Calculated properties

With optB88-vdW, we obtain for KAuICl (No. 8) a mixing enthalpy with respect to R-3m KAuCl<sub>2</sub> and R-3m KAuI<sub>2</sub> of -0.273 meV/atom.